a MgTe(11-20) [P6<sub>3</sub>mc]/WO<sub>3</sub>(001) [P4/nmm] stack was studied in r2SCAN+rVV10 with HSE06 band edges, where its valence band offset (MgTe relative to WO<sub>3</sub>) equals 1.89 eV and its conduction band offset (MgTe relative to WO<sub>3</sub>) equals 3.34 eV.